First-principles data

| Formula | System | Theory | Maximum harmonic vibrational wavenumber [cm⁻¹] |
|---|---|---|---|
| [Bi(HO2)(OH)(H2O)3]⁺ dissolved in water | roughly square pyramidal, singlet, ligand bound by 1 O, protonated at O; ligand, in any protonation state: peroxide | B3LYP-D4/C-PCM with no outer waters | 3828 |
| [Bi(HO2)2(H2O2)(OH)] in water | distorted seesaw, singlet, ligand bound by 2 O and 1 OH, protonated at O ×3 and coordinated O; ligand, in any protonation state: peroxide | B3LYP-D4/C-PCM with no outer waters | 3757 |
| aqueous [Si(C6H4O2)3]²⁻ | octahedral, singlet, ligand bound by 6 phenolic O; ligand, in any protonation state: catecholate | B3LYP-D4/C-PCM with no outer waters | 3192 |
| [TiF3(H2O)3]⁺ dissolved in water | distorted octahedron, spin multiplicity 1 | B3LYP-D4/C-PCM with no outer waters | 3807 |
| [Cu(HSO4)(H2O)3] in water | distorted seesaw, singlet, ligand bound by 1 sulfuryl O, protonated at sulfuryl O; ligand, in any protonation state: sulfate | B3LYP-D4/C-PCM with no outer waters | 3828 |
| [Y(H2PO4)(H2O)7]²⁺ dissolved in water | square antiprismatic, singlet, ligand bound by 1 phosphoryl O, protonated at phosphoryl O ×2; ligand, in any protonation state: phosphate | B3LYP-D4/C-PCM with no outer waters | 3834 |
| aqueous [NbO(OH)4(H2O)]⁻ | distorted octahedral, singlet | B3LYP-D4/C-PCM with no outer waters | 3842 |
| aqueous-phase [Ce(C2H5NO2)(OH)(H2O)5]3+ | distorted dodecahedral, singlet, ligand bound by 2 carboxyl O, protonated at amine N; ligand, in any protonation state: glycinate | B3LYP-D4/C-PCM with no outer waters | 3823 |